Calculated properties

Ce3 Na3 S8 Ti1 [#166]
functional: DFT (r2SCAN)
field gradient Vzz (Na): 0.25 ×10²¹ V/m²
field gradient's asymmetry (Na): 0.93
quadrupole coupling size (Na): 0.625 MHz
highest NQR line (Na): 0.355 MHz
field gradient Vzz (Ti): -0.62 ×10²¹ V/m²
field gradient's asymmetry (Ti): 0.00

tin dioxide (SnO2) [#60]
functional: DFT (r2SCAN)
elastic constant (C44): 93.3 GPa
elastic constant (C55): 119 GPa
elastic constant (C66): 141 GPa